gas-phase oxidative addition Ru(C2H5)Cp(CO) + PH3 → RuH(C2H5)(PH2)Cp(CO) by ωB97X-D3(BJ) → Hirshfeld atomic charge q(Ru) in the product 0.33 e